We ran HSE06 on r2SCAN geometries on MgZnO$_{2}$, Pmc2₁ phase, with 6.25% of Zn replaced by Mo (1.3 × 10^21 cm^-3) (ordered alloy, periodic array of neutral dopants, at the undoped r2SCAN lattice, site symmetry 1, no spin-orbit coupling) (remark: not checked against measurements; another form is close in energy, and other methods may prefer it) and found that its calculated mean energy of the second-lowest majority-spin Mo d level in the gap above the valence band edge is 3.27 eV, its calculated bottom of the second-lowest majority-spin Mo d level in the gap (above the valence band edge) is 3.18 eV, its calculated top of the second-lowest majority-spin Mo d level in the gap (above the valence band edge) is 3.40 eV, its occupation of the second-lowest Mo d gap level in the majority-spin channel is 100 % and its share on Mo of the second-lowest majority-spin Mo d level in the gap is 66 %.